First-principles data

When Cu2CdSiTeSe3 (Cm) is calculated with r2SCAN+rVV10, the net magnetic moment μ is 0.00 μB per atom.
When kanonaite (AlMnSiO5) is calculated with r2SCAN+U, the modulus of rigidity is 75 GPa and the Young's modulus (Y) is 191 GPa.